Ga$_\text{Ge}$ in Li$_{2}$MgGeS$_{4}$ (I-4, No. 82) (on 1 of 5 sublattice sites) was studied in HSE06, where its calculated widest gap in the density of states around E$_{F}$ equals 3.936 eV and its calculated HOMO-LUMO gap equals 0.000 eV.
WMoSSe$_{3}$ (P-6m2, No. 187) was studied in DD-r2SCANH, where its calculated widest gap in the density of states around E$_{F}$ equals 1.021 eV and its calculated HOMO-LUMO gap equals 1.021 eV.
Within HSE06, Pt$_\text{Pd}$ in a sheet of PdF$_{4}$ (palladium(IV) fluoride) (on 1 of 4 sublattice sites) (remark: doubtful) is found to have a calculated widest gap in the density of states around E$_{F}$ of 0.843 eV.
Within DD-RSH-CAM, Mg$_{2}$SiO$_{4}$ (dimagnesium silicate) (Cmc2$_{1}$, No. 36) is found to have a calculated widest gap in the density of states around E$_{F}$ of 8.988 eV and a calculated HOMO-LUMO gap of 8.988 eV. Measurements on Mg2SiO4 (forsterite, Pnma) find an optical gap of 7.5 eV (single crystal, onset of absorption, possibly excitonic, band gap may be higher, optical transmission).
Within HSE06, Ag$_\text{Zr}$ in SrZrO$_{3}$ (strontium zirconium trioxide) (Pnma, No. 62) (on 1 of 8 sublattice sites) (remark: doubtful) is found to have a calculated widest gap in the density of states around E$_{F}$ of 2.624 eV, a net spin magnetic moment per cell of 0.500 μ_B and a highest spin moment of any atom of 0.192 μ_B.
Within PBE0, In$_{2}$Ga$_{5}$Sb$_{7}$ (P1, No. 1) is found to have a calculated widest gap in the density of states around E$_{F}$ of 1.370 eV and a calculated HOMO-LUMO gap of 1.370 eV.
Pt$_\text{Mg}$ (site 1 of 2) in Mg$_{3}$V$_{2}$O$_{8}$ (magnesium orthovanadate) (Cmce, No. 64) (on 1 of 6 sublattice sites) was studied in v2-sregTM, where its calculated widest gap in the density of states around E$_{F}$ equals 1.520 eV and its calculated HOMO-LUMO gap equals 0.119 eV. As measured, undoped Mg3V2O8 (Cmce) has an optical gap of 3.85 eV (fundamental absorption boundary, optical absorption).
Within r2SCAN, P substituting for B in cubic BAs (F-43m) (1 in 27) is found to have a calculated widest gap in the density of states around E$_{F}$ of 0.779 eV and a calculated HOMO-LUMO gap of 0.000 eV. Experiment gives undoped BAs (zincblende, F-43m) a band gap of 1.82 eV.
Within HSE06, neutral v$_\text{O}$ in Mg$_{2}$HfO$_{4}$ (I4$_{1}$/amd, No. 141) (28 atoms per supercell) is found to have a calculated widest gap in the density of states around E$_{F}$ of 3.104 eV and a calculated HOMO-LUMO gap of 2.665 eV.
Within HSE06, neutral v$_\text{N}$ (site 4 of 6) in ScAl$_{2}$N$_{3}$ (P3m1, No. 156) (48 atoms per supercell) is found to have a calculated widest gap in the density of states around E$_{F}$ of 1.666 eV and a calculated HOMO-LUMO gap of 0.000 eV.
Within HSE06, B$_\text{Ge}$ in orthorhombic zinc germanium dinitride (Pna2$_{1}$, No. 33) (on 1 of 8 sublattice sites) is found to have a calculated widest gap in the density of states around E$_{F}$ of 3.344 eV and a calculated HOMO-LUMO gap of 0.000 eV. Experiment gives ZnGeN2 (Pna21) a band gap of 3.4 eV (vapor-liquid-solid grown, photoluminescence).
MgCd$_{3}$Se$_{4}$ (P3m1, No. 156) was studied in LDA, where its calculated widest gap in the density of states around E$_{F}$ equals 0.649 eV and its calculated HOMO-LUMO gap equals 0.649 eV.